Simulation summary

When N on O's site next to N on O's site in bixbyite In2O3 [Ia-3] (charge +2, spin 1, about C2 symmetry, nucleus: In with 4 O at 2.10 to 2.14 Å and 2 N at 2.25 Å, 2.25 Å from the atom with the most spin) is calculated with r²SCAN on HSE06 geometries (remark: the isotropic part lacks core polarization), the ¹¹⁵In isotropic hyperfine constant is -133 MHz and the ¹¹⁵In anisotropic HF coupling A$_{aniso}$ (A∥ = A$_{iso}$ + 2A_aniso) is 10.2 MHz.